Computed values

Compound; System; Functional; Remark; Result
Sn in the symmetric tilt Σ3(112)/[1-10] GB of fcc Rh; solute coverage of one atom per 0.71 nm²; RPBE; only its sign in r2SCAN was checked against measurements; change in Griffith work of interfacial separation per solute atom (Rice-Wang, negative if embrittling), solute at the energetically preferred site on either fracture surface -1.22 eV
Ta at the Σ5 (001) twist boundary in body-centred cubic Mo; solute coverage of one atom per 0.99 nm²; RPBE; only its sign in r2SCAN was checked against measurements; change in Griffith work of interfacial separation per solute atom (Rice-Wang, negative if embrittling), solute at the energetically preferred site on either fracture surface 0.17 eV
Ru→Al substitution (Ru in place of Al) at the Σ3 (112)[1-10] symmetric tilt GB in CsCl-structure NiAl; solute coverage of one atom per 0.80 nm²; r²SCAN; "not checked against measurements; a lower, rearranged form isn't counted"; "change in Griffith work of interfacial separation per solute atom (Rice-Wang, negative if embrittling), solute at the energetically preferred site on either fracture surface 0.08 eV; solute-induced change in work of separation, with the solute at its most stable site on either fracture surface 0.02 J/m^2; solute segregation energy to the free surface of NiAl, substitutional bulk reference, most favourable site on either fracture surface (negative favours segregation) -0.47 eV"
Ni_Al substitutional defect at the (101) symmetric [010]-tilt grain boundary in θ-CuAl2; solute coverage of one atom per 0.92 nm²; PBEsol; "not checked against measurements; a lower structure of the clean boundary exists"; change in Griffith work of interfacial separation per solute atom (Rice-Wang, negative if embrittling), solute at the energetically preferred site on either fracture surface 0.70 eV
Cl on the Ir site at the coincidence interface between IrAl(110) and Ta-terminated TaN(0001) in the WC structure; area per solute 1.14 nm², supercell with 9:16 surface cells, rotation angle 5.9°, in-plane strains in TaN of -0.4% and -4.2%; r²SCAN; "this method missed its lab check; an idealized interface, with no sites tried inside the TaN; the host has moments that may be an artifact; the conductor would break within itself first"; "Rice-Wang change in cleavage work per impurity atom (negative when embrittling), impurity left on the TaN side of the cleaved interface -4.45 eV; change in ideal work of separation per unit area on solute segregation, solute remaining on the TaN surface -0.63 J/m^2"
F in the symmetric tilt Σ3(112)/[1-10] GB of fcc Cu; solute coverage of one atom per 0.63 nm²; PBEsol; only its sign in r2SCAN was checked against measurements; change in Griffith work of interfacial separation per solute atom (Rice-Wang, negative if embrittling), solute at the energetically preferred site on either fracture surface -2.46 eV
Mg at the coincidence-site interface joining Mo(001) to TiN(001); area per solute 0.79 nm², supercell with 8:9 surface cells, rotation angle 45°, in-plane strains in TiN of -0.7% and -0.7%; r²SCAN; "this method missed its lab check; an idealized interface, with no sites tried inside the TiN"; "Rice-Wang change in cleavage work per impurity atom (negative when embrittling), impurity left on the TiN side of the cleaved interface 1.09 eV; change in ideal work of separation per unit area on solute segregation, solute remaining on the TiN surface 0.22 J/m^2"
Si at the coincidence interface of Rh(111) with two sheets of graphene; one solute atom per 0.81 nm², matched at 13:16 surface cells, rotated by 13.9°, graphene strained by -1.6% and -1.6%; rev-vdW-DF2; "the same calculation in r2SCAN missed its lab check; an idealized interface, with no sites tried inside the graphene"; solute-induced change in the work of separation per solute atom in the Rice-Wang model, solute on the Rh side after fracture (negative = embrittling) -0.02 eV